Simulation summary

1. Hf3TiS4Se4 (P-3m1), N substituting for S (site 2 of 2), 1 in 12: rVV10 electronic density of states near the Fermi level (within about 0.4 eV) 0.219 states/eV per atom
2. Zr6FeSn2 (P-62m), neutral Sn self-interstitial, 27-atom cell: r2SCAN-L electronic density of states near the Fermi level (within about 0.4 eV) 0.873 states/eV per atom